First-principles data

PBEsol+D3(BJ) predicts that Ag₂S in Cmcm has a me* of 0.30 m_e. In the lab, Ag2S (P21/c) shows an electron mass of 0.2 m_e (300 K). PBEsol gives Ba₃As₂S₈ in P-3m1 a single-crystal elastic constant C33 of 101.5 GPa, a single-crystal elastic constant C44 of 14.91 GPa, a median optical transition energy of 5.622 eV, a ν (Hill average) of 0.295, a longitudinal acoustic velocity (polycrystalline average) of 3.859 km s⁻¹ and a transverse acoustic velocity vT in polycrystalline form of 2.082 km s⁻¹. rev-vdW-DF2 predicts that ordered TiSe₀.₇₅Te₁.₂₅ in Cm has a volume of 25.0 A^3/atom. r²SCAN gives SnPtS₄ in P-4m2 a ρ_calc of 5.548 g/cc, an avg. NN distance rNN of 2.447 angstrom, a cell parameter a of 7.241 angstrom, a cell length c of 10.09 angstrom and a mean Pt-site bond distance (CN = 6) of 2.398 angstrom. PBEsol gives MoTlCl₆ in Fm-3m a DOS within ~0.2 eV of EF of 0.949 states/eV per atom, a spin polarization near the Fermi level of 99.80 % and a largest on-site spin moment of 0.779 μB. r²SCAN predicts that InGaTe3 in P61 has a calculated minimum direct band gap of 1.366 eV. LDA predicts that XeF2 in I4/mmm (remark: doubtful: it includes the strain energy of another functional's geometry) has an E_form of -0.81 eV per atom. Experiment gives XeF2 (I4/mmm) a formation enthalpy of -39.2 kcal/mol (solid, 298 K). HSE06 gives InGaAl₄Sb₄P₂ in Cm a calculated minimum direct band gap of 0.802 eV and a median optical transition energy of 4.476 eV. r²SCAN predicts that Ca₂HgSn in Fm-3m has an onset energy of strong light absorption (abs. coeff. 10/μm) of 0.365 eV, a reflectance (589 nm) of 64.11 %, a refractive index n (λ = 589 nm) of 1.808, an optical extinction coefficient at a wavelength of 589 nm of 3.502, a refractive index n (λ = 193 nm) of 0.692 and an optical extinction coefficient at a wavelength of 193 nm of 1.520. r²SCAN gives Hf3ZrN4 in Pm-3m a ρ_calc of 12.19 g/cc, an avg. NN distance rNN of 2.265 angstrom, a cell parameter a of 4.530 angstrom and a mean Hf-site bond distance (CN = 6) of 2.265 angstrom. PBEsol predicts that NiPt in Amm2 (-0.5% uniaxial strain along [001]) has a volume of 12.9 A^3/atom. MS1 gives Hf₂WS₂Se₄ in P3m1 (remark: doubtful: it includes the strain energy of another functional's geometry) an E_form of -0.96 eV per atom.